crystal, space group, theory, remark, result
Rb3Y2SbTe6, C2/m, r2SCAN with spin–orbit coupling, -, Eg (r2SCAN+SOC) 2.01 eV
quadruple perovskite CaCu3Fe4O12, Im-3, r2SCAN+U, -, wavelength of the dip in reflectivity 550 nm; reflectance at the local minimum of the reflection spectrum 25 %
Y3Te2S2, C2/m, r2SCAN+rVV10, -, interband ε2 at 3 eV 4.9; interband ε2 at 5 eV 7.1
Ca3Al2(SeO3)6, R-3c, r²SCAN, -, 3p orbital population per Al atom (occupied states) 0.7; barycentre of the filled part of the Al 3p band referenced to the valence band edge Ev -4.95 eV; 4p orbital population per Se atom (occupied states) 2.1; barycentre of the filled part of the Se 4p band referenced to the valence band edge Ev -4.92 eV; 2p orbital population per O atom (occupied states) 5.0; barycentre of the filled part of the O 2p band referenced to the valence band edge Ev -2.78 eV
C5H12AlN, P2_1/c, HSE06, -, calculated Eg^dir 6.42 eV; bandgap calculated with spin–orbit coupling (SOC) 6.32 eV
SrCu10In, Pmmm, r²SCAN, -, real part of the dielectric function at 633 nm -12; imaginary dielectric function ε2(633 nm) 13
NbVMo, I4mm, r²SCAN, "metallic, and in good metals electrons carry most of the heat", Pugh ratio (K/G) 6.04; longitudinal sound velocity 5.44 km/s; transverse elastic wave velocity vt 2.00 km/s; vm 2.27 km/s; Debye temperature (ΘD) 271 K; amorphous limit of the lattice thermal conductivity 0.84 W/m-K
Li4Mn3FeO8, R-3m, HSE06, -, calculated band-gap energy 2.0 eV